Simulation summary

PBEsol ΔSCF on r2SCAN+rVV10 geometries run on clean RuAl(110), surface Ru atom (bonded to 6 Al and 4 Ru, and to 2 C and Co of the adsorbate; 0.2 Å above the adsorbate-free surface's top heavy atom) beside intact adsorbed dicobalt hexacarbonyl tert-butylacetylene, coverage 1.00 × 10¹⁴ cm⁻² (remark: its lab check passed, but had no case like this; at best metastable, as a reacted form is lower) finished: ruthenium 3d5/2 core-electron binding energy shift (ΔCEBE) from the same level in the substrate = 0.63 eV